{"compound": "(CH6N3)(H2AsO4)", "space_group": "P21/c", "method": "HSE06+D3", "net magnetic moment μ [μ_B/atom]": 0.00}
{"compound": "MgTi3N", "space_group": "Pm-3m", "method": "DFT (r2SCAN)", "net magnetic moment μ [μ_B/atom]": 0.00}
{"compound": "In2GeSe5", "space_group": "Cmce", "method": "r2SCAN+rVV10", "net magnetic moment μ [μ_B/atom]": 0.00}
{"compound": "Cu2SiS3", "space_group": "Cmc21", "method": "DFT (r2SCAN)", "net magnetic moment μ [μ_B/atom]": 0.00}
{"compound": "SrZnNiO3", "space_group": "Cmcm", "method": "r2SCAN+U", "net magnetic moment μ [μ_B/atom]": 0.00}
{"compound": "AuCrF7", "space_group": "P-1", "method": "r2SCAN+U+rVV10", "net magnetic moment μ [μ_B/atom]": 0.00}
{"compound": "CrZrO4", "space_group": "I41md", "method": "DFT (r2SCAN)", "net magnetic moment μ [μ_B/atom]": 0.33}
{"compound": "Zr4Sb2O13", "space_group": "C2/c", "method": "DFT (r2SCAN)", "net magnetic moment μ [μ_B/atom]": 0.00}
{"compound": "W3Ni", "space_group": "P4/mmm", "method": "DFT (r2SCAN)", "remark": "the magnetic order is undecided", "net magnetic moment μ [μ_B/atom]": 0.00}
{"compound": "La2HfO5", "space_group": "Pnma", "method": "DFT (r2SCAN)", "net magnetic moment μ [μ_B/atom]": 0.00}
{"compound": "TiV2C", "space_group": "P4/nmm", "method": "DFT (r2SCAN)", "net magnetic moment μ [μ_B/atom]": 0.00}
{"compound": "KTlBiF6", "space_group": "P3", "method": "DFT (r2SCAN)", "net magnetic moment μ [μ_B/atom]": 0.00}
{"compound": "nickel aluminum oxide (NiAl2O4)", "space_group": "P4122", "method": "DFT-PBEsol", "net magnetic moment μ [μ_B/atom]": 0.00}
{"compound": "Mn5AgGe4", "space_group": "R-3", "method": "DFT (r2SCAN)", "remark": "the magnetic order is undecided", "net magnetic moment μ [μ_B/atom]": 1.55}
{"compound": "Zn3MnVN4", "space_group": "C2", "method": "DFT (r2SCAN)", "net magnetic moment μ [μ_B/atom]": 0.04}
{"compound": "Sr5Sn2Ge", "space_group": "P21/c", "method": "DFT (r2SCAN)", "net magnetic moment μ [μ_B/atom]": 0.00}